Calculated properties

Crystal  Case  Theory  Remark  Activation energy for molecular desorption from the Arrhenius equation at 250 °C [eV]  log10[k_des,mol (s⁻¹)] at 150 °C  log10[k_des,mol (s⁻¹)] at 250 °C  log10[k_des,mol (s⁻¹)] at 350 °C
a-SiO2 with a surface OH coverage of 4.1 per nm²  bis(cyclopentadienyl)ruthenium adsorbed on a full inhibitor layer of acetic acid (bound by AcOH + OH* → C2H3O2* + H2O; 3.4 per nm²), less one molecule per cell,, 1.45 nm² cell  transition-state theory on optB88-vdW//r2SCAN+rVV10  not checked against measurements; one patch of a glass that a learned potential made; the slab has a lower form; with estimated vibrations  0.71  7.8  9.4  10.5
a-HfO2 with a surface OH coverage of 6.7 per nm²  (cyclopentadienyl)tris(dimethylamido)hafnium adsorbed on a full inhibitor layer of trimethoxy(propyl)silane (bound by Si(nPr)(OMe)3 + H* → SiC5H13O2* + CH4O; 2.5 per nm²), less one molecule per cell,, 1.19 nm² cell  transition-state theory on ωB97M-V//r2SCAN+rVV10  not checked against measurements; one patch of a glass that a learned potential made; with estimated vibrations  1.07  6.3  8.8  10.4